Calculations on MgIn2GeO6 in P-6m2 with DFT-PBEsol (remark: doubtful: the gap is so narrow that the bands may be crossed or inverted) yield a computed E$_{g}$ (direct) of 0.405 eV.
Calculations on monoclinic In$_{2}$Ga$_{2}$SbBi$_{3}$ in Pm ((001) plane strained biaxially by -2.4%) with DFT-PBEsol yield a strain-induced change in total energy of 2.134 meV per atom and an avg. in-plane stress (+ = tension) of -0.712 GPa.
Calculations on CdZnSnO4 in Imma (+1.6% biaxial strain in the (010) plane) with PET-MAD-S 1.6 (machine-learned potential) yield a volume per atom of 13.0 A^3/atom.
With DFT-PBEsol, we obtain for NaLuS2 in R-3m (+3% uniaxial strain along [1-100]) (remark: without LO-TO splitting) a maximum zone-center phonon frequency (no LO-TO splitting) of 278 cm-1.
Calculations on orthorhombic Hf$_{2}$PbSnO$_{6}$ in Amm2 ((010) plane strained biaxially by -1%) with DFT-r2SCAN yield a directionally averaged hole effective mass (harmonic mean) of 0.574 m_0, a strain-induced change in total energy of 2.445 meV per atom and an avg. in-plane stress (+ = tension) of -2.569 GPa.
With DFT-PBE, we obtain for B4P3N in P-43m a stiffness matrix element C44 of 206.0 GPa, an isotropic Poisson ratio (VRH) of 0.132, a theoretical Vickers hardness (H$_{v}$, empirical model) of 27.50 GPa, a polycrystalline longitudinal sound velocity of 11.86 km/s, a transverse elastic wave velocity in the polycrystal of 7.724 km/s and an elastic Debye temperature θ$_{D}$ of 1162 K.
With DFT-PBE, we obtain for rhombohedral Sn$_{2}$CGe in R3m ((0001) plane strained biaxially by +0.75%) a mean density of states in a window of roughly ±0.2 eV centred on E$_{F}$ of 0.175 states/eV per atom.
With PBE+D3(BJ), we obtain for CuAu-ordered GaP$_{0.5}$As$_{0.5}$ (uniaxial strain ε = +0.5% along [001]) a volume per atom of 21.6 A^3/atom.